Simulation summary

amorphous indium gallium oxide with an atomic In:Ga ratio of 1:1, O atom (bonded to 1 In and 2 Ga; 3.41 Å from the defect) at an O vacancy (charge 0; the missing O was bonded to 3 In; nearest metals In at 1.7 Å, In at 1.9 Å, In at 2.6 Å, Ga at 3.4 Å and Ga at 3.5 Å) by r2SCAN meta-GGA (remark: not checked against measurements; a learned potential made the glass; with the core hole its sign may differ) -> initial-state O 1s binding-energy shift (relative to its element's mean in the defect-free film) 0.06 eV, initial-state O 1s binding-energy shift (relative to the same atom without the defect) -0.03 eV
gas-phase dissociation CF2=CFCH=CH2 → CH2CCFCF2 + H, parent molecule: 1,1,2-trifluoro-1,3-butadiene by PBE0-D3(BJ)//ωB97X-D3(BJ) (remark: not checked against measurements) -> bond dissociation energy at 0 K 4.29 eV